DFT results

PBEsol run on CrMoN₂ (space group P3m1), under biaxial strain of -1% in the (0001) plane finished: volume = 9 Å³/atom
GFN1-xTB (tight binding) run on β-tin silicon, +3% uniaxial deformation along [110] finished: density of states within about 0.2 eV of the Fermi level = 0.542 states/eV per atom, mean Fermi velocity = 8.116 10⁵ m/s, energy relative to the unstrained cell = 9.058 meV/atom, uniaxial stress, positive in tension = 5.714 GPa
LDA run on sodium scandium tetrafluoride (space group R3̄m) (remark: doubtful) finished: hole mass (harmonic mean over directions) = 2.389 m_e
PBEsol run on BiIn₂ (space group P6/mmm) finished: mean Fermi velocity = 9.844 10⁵ m/s
LDA run on iron diantimonide (space group Pa3̄) finished: net moment = 0.5 μB/atom
PBEsol run on Al₂CoNi (space group P4/mmm), at 4.5 GPa finished: volume = 11 Å³/atom
PBEsol run on L10 NiZn, under biaxial strain of +3% in the (001) plane finished: lowest optical phonon at the zone centre (negative if imaginary) = 253.7 cm⁻¹
vdW-DF-cx run on ferroelectric LiNbO3 (space group R3c) finished: calculated smallest direct gap = 3.419 eV; vs observed: smallest direct gap = 3.8 eV (single crystal, optical absorption)
PBEsol run on HfWTi2O8 (space group Pmm2), -1.5% biaxial strain in the (001) plane finished: lattice constant a = 3.901 Å, lattice constant b = 6.285 Å, lattice constant c = 8.430 Å, density = 4.709 g/cm³, mean distance to the nearest neighbour = 1.882 Å, shortest distance from Ti to its first shell of neighbours = 1.780 Å
PET-OMat-S (machine-learned potential) run on B₆C₆CaLu (space group R3m) (remark: doubtful: it relaxed to a cell whose proportions differ from the given one's by over 8%) finished: bulk modulus = 139 GPa
MACE-MPA-0+D3(BJ) (machine-learned potential) run on half-Heusler yttrium platinum bismuthide, +1.6% uniaxial deformation along [001] finished: energy relative to the unstrained cell = 1.996 meV/atom, uniaxial stress, positive in tension = 1.610 GPa
PBEsol run on strontium hafnate (space group P4mm) finished: volume = 14 Å³/atom